DFT results

| Formula | Symmetry | Method | Remark | ΔH_mix relative to Pb3SSe2 (I4/mmm) and Pb3STe2 (I4/mmm) [meV/atom] |
|---|---|---|---|---|
| Pb3STeSe | #63 | PET-MAD-S 1.6 (machine-learned potential) | doubtful: the cell and its end members may not have kept one structure | 14.97 |